Computed values

At the r2SCAN level, amorphous W–Mo–B (67 at.% W, 22 at.% Mo and 11 at.% B) (remark: a learned potential made the glass) shows a density of 15.84 g/cm³, a mean coordination of 12.5, a mean bond length of 2.806 Å and a formation energy of 0.298 eV/atom.